First-principles data

When the reaction Si-CH3 + HF → Si-F + CH4 of one molecule with one Si-CH3 bond in amorphous carbon-doped silicon oxide (SiCOH) with a methyl/Si molar ratio of two thirds (represented by Si₂₇C₁₈O₄₅H₅₄) (at one 1.83 Å bond picked as typical, with the attacked Si bonded to 3 O and 1 C, and the leaving C to 3 H and 1 Si at angles of 110°, 110° and 113° to the bond, at the transition state) is calculated with r2SCAN+rVV10 (remark: the glass is a bond-switching model), the imaginary vibrational frequency with the remaining glass atoms frozen is 633 cm-1, the Si–C distance for the scissile bond (attacked to departing atom) is 2.06 angstrom, the d(Si–F) between the attacked atom and the F from the molecule is 1.97 angstrom, the distance of the transferred hydrogen atom from the molecule's fluorine atom is 1.26 angstrom and the distance d(C–H) between the leaving and transferred atoms is 1.28 angstrom.